## clean Rh(111) surface, surface Rh atom (bonded to 9 Rh, and to W of the adsorbate; level with the adsorbate-free surface's top heavy atom) beside reacted W(CO)6 (split into C4O4W (on Rh) and 2 × CO (on Rh)), coverage 1.01 per nm²
r2SCAN on r2SCAN+rVV10 geometries results
remark: other products may be lower
Bader charge of Rh (ground state): -0.22 e
Bader charge of Rh (with the core hole, counting its charge): -0.32 e